DFT results

Within LDA, a neutral Se vacancy (next to 1 Ta and 2 W) in a sheet of TaWS2Se2 (36-atom cell) is found to have a DOS within ~0.4 eV of E<sub>F</sub> of 0.414 states/eV per atom.

Within r2SCAN, an I dopant on a Se site (I<sub>Se</sub>) in La<sub>4</sub>PtSeS<sub>2</sub> [P2/m] (site fraction 1/4) is found to have a DOS within ~0.4 eV of E<sub>F</sub> of 0.644 states/eV per atom.

Within r2SCAN, Mn substituting for V in B2 VRu [Pm-3m] (12.5% Mn) (remark: doubtful: the cells may be in different spin or electronic states, so their differences needn't come from the stated change) is found to have a DOS within ~0.4 eV of E<sub>F</sub> of 0.917 states/eV per atom.

W substituting for Ta (next to 12 Pd) in Ta3Pd7Au2 [I4/mmm] (1 in 6) was studied in r²SCAN+SOC, where its DOS within ~0.4 eV of E<sub>F</sub> equals 0.514 states/eV per atom.

ordered HfSb<sub>0.25</sub>As<sub>0.5</sub>P<sub>0.25</sub> [P-6m2] was studied in optB88-vdW, where its DOS within ~0.4 eV of E<sub>F</sub> equals 0.302 states/eV per atom.

Within PBEsol, a neutral H interstitial in Ba3Au [Cmcm] (24-atom cell) is found to have a DOS within ~0.4 eV of E<sub>F</sub> of 1.135 states/eV per atom.

Within PBEsol, Sr<sub>2</sub>Pt<sub>2</sub>GaSn<sub>3</sub> [P1] is found to have a DOS within ~0.4 eV of E<sub>F</sub> of 0.365 states/eV per atom.

Within rev-vdW-DF2, a Ta dopant on a Ti site (Ta<sub>Ti</sub>) in Ti<sub>2</sub>NbMn<sub>3</sub> [P4/mmm] (site fraction 1/8) is found to have a DOS within ~0.4 eV of E<sub>F</sub> of 0.882 states/eV per atom, a spin polarization P close to the Fermi level of -29.79 %, a net spin magnetic moment per cell of 4.339 Bohr magnetons and a maximum atom-resolved spin moment of 1.215 Bohr magnetons.

Mn substituting for Mg (next to 5 Au, 3 In and 6 Mg) in Mg4Au3In [R-3m] (25% Mn) was studied in mBEEF, where its DOS within ~0.4 eV of E<sub>F</sub> equals 0.320 states/eV per atom, its spin polarization P close to the Fermi level equals -14.03 %, its net spin magnetic moment per cell equals 4.125 Bohr magnetons and its maximum atom-resolved spin moment equals 4.115 Bohr magnetons.

Within HSE06, a neutral Al vacancy (next to 8 Al, 2 Nb and 2 V) in NbVAl6 [P4/mmm] (32-atom cell) is found to have a DOS within ~0.4 eV of E<sub>F</sub> of 0.347 states/eV per atom.

Within r2SCAN, a neutral Ga-on-Ag antisite defect (Ga<sub>Ag</sub>) in Sc<sub>4</sub>Au<sub>2</sub>AgGa [R-3m] (32 atoms per supercell) is found to have a DOS within ~0.4 eV of E<sub>F</sub> of 0.720 states/eV per atom.

A Ge dopant on a Sn site (Ge<sub>Sn</sub>) in LaIr<sub>2</sub>SnSb [Cmme] (site fraction 1/6) was studied in r²SCAN+SOC, where its DOS within ~0.4 eV of E<sub>F</sub> equals 0.559 states/eV per atom.